## a free-standing (001) film of 2 cation layers cut from tetragonal (P42/nmc) HfO2, indexed on a 3.6 × 3.6 × 5.2 Å cell, bare, held to its symmetry
HSE06 on r2SCAN+rVV10 geometries results
remark: not checked against measurements; keeps its phase only while its symmetry is held; the k-mesh can miss a band edge
electron affinity from the bulk CBM, averaged over both surfaces: 2.12 eV

## free-standing fluorite-type CeO₂ (Fm-3m) nanosheet with (110) faces and 8 cation layers, with 2 HF taken up on each face per 42 Å² cell
one-shot HSE06 on r2SCAN+rVV10 orbitals and geometries results
remark: not checked against measurements; sensitive to the arrangement of H; one-shot gaps come out too wide in this compound; the k-mesh can miss a band edge
EA (bulk band edge, higher-vacuum-level surface): 4.79 eV
electron affinity from the bulk CBM at the surface with the lower vacuum level: 2.89 eV

## free-standing (011) slab of monoclinic (P21/c) Hf₀.₅Zr₀.₅O₂ with 8 cation layers, Hf and Zr in alternate planes, at -3% biaxial strain, bare
r2SCAN+rVV10 results
remark: not checked against measurements; the k-mesh can miss a band edge
EA (bulk band edge, higher-vacuum-level surface): 3.08 eV
electron affinity from the bulk CBM at the surface with the lower vacuum level: 2.99 eV

## substrate-free brookite-type TiO₂ film ((100) orientation, 10 cation layers), indexed on a 9.2 × 5.4 × 5.1 Å cell, bare
one-shot HSE06 on r2SCAN+rVV10 orbitals and geometries results
remark: not checked against measurements; one-shot gaps come out too wide in this compound; the k-mesh can miss a band edge
electron affinity from the bulk CBM, averaged over both surfaces: 4.44 eV

## free-standing α-Al₂O₃ in the corundum structure (R3̄c, (0001) slab, thickness = 4 cation layers), indexed on a 4.8 × 4.8 × 13.0 Å cell, bare
one-shot HSE06 on r2SCAN+rVV10 orbitals and geometries results
remark: not checked against measurements; the k-mesh can miss a band edge
electron affinity from the bulk CBM, averaged over both surfaces: -0.68 eV

## freestanding (001)-oriented antipolar Pbca ZrO₂ thin film with a thickness of 6 cation layers, indexed on a 10.1 × 5.3 × 5.1 Å cell, at -1.5% biaxial strain, bare
r2SCAN+rVV10 results
remark: not checked against measurements; the k-mesh can miss a band edge
electron affinity from the bulk CBM, averaged over both surfaces: 2.82 eV